Simulation summary

According to r2SCAN, F2 Hg1 Rb1 [Pm] has a mean electron mass of 0.90 electron masses.
At the r2SCAN shifted to the HSE06 gap level, Hg2 Ir1 Na2 O6 [C2/m] shows a refractive index at long wavelengths of 2.33, an electronic permittivity of 5.44, a refractive index at 589 nm of 3.25, a birefringence at long wavelengths of 0.657, a birefringence at 589 nm of 2.093 and an onset of direct absorption at 1 per μm of 2.08 eV.
According to r2SCAN, Ni1 Sc3 Te2 Zr3 [P-62m] has a states at Fermi level with spin-orbit coupling of 0.71 per eV per atom.
At the r2SCAN level, Ni6 Sn1 Zr1 [P4/mmm] shows a states at Fermi level with spin-orbit coupling of 0.24 per eV per atom.
At the r2SCAN level, Mg2 Ni2 Zn1 [Immm] shows a shear modulus of 38.7 GPa, a Young's modulus of 102 GPa, a Poisson ratio of 0.32, a density of 5.17 g/cm³, a hydrostatic bulk modulus of 90.9 GPa and a universal anisotropy index of 0.43.
According to r2SCAN, Ga1 O6 Pm1 Te1 [P-31c] (remark: 4f levels left out) has an energy above hull of 0.0 meV/atom, a density of 6.29 g/cm³ and a formation energy with spin-orbit coupling of -2.209 eV/atom.
According to r2SCAN with spin–orbit coupling, Cu1 Li1 O2 Sr1 [P2/c] has a valence spin splitting of 0.00 meV, a valence spin splitting coefficient α of 0.00 eV Å, a conduction spin splitting of 0.00 meV and a conduction spin splitting coefficient α of 0.00 eV Å.
According to r2SCAN, SrPd4Si2 [P42/mnm] has a unscreened plasma energy of free electrons of 4.30 eV, a least unscreened plasma energy over polarisations of 3.77 eV, a lowest plasmon of 14.19 eV, a plasmonic quality −ε1/ε2 at 633 nm of 0.64, a sunlight absorbed by an opaque piece of 37 % and a daylight through a 10 nm film of 33 %.